1. La2HfPt4Si3 (P-4m2): r²SCAN Fermi-level density of states g(EF) in the presence of SOC 0.54 per eV per atom, E_coh with spin-orbit coupling 5.97 eV per atom
2. orthorhombic NiPt₃ (Pnma, no. 62): r²SCAN Fermi-level density of states g(EF) in the presence of SOC 0.99 per eV per atom, E_coh with spin-orbit coupling 5.04 eV per atom
3. hexagonal Hf₃Au₄Si₂ (P6̄2m, no. 189): r²SCAN Fermi-level density of states g(EF) in the presence of SOC 0.32 per eV per atom
4. tetragonal Ca₂CuSn (P4/mmm, no. 123): r²SCAN Fermi-level density of states g(EF) in the presence of SOC 0.44 per eV per atom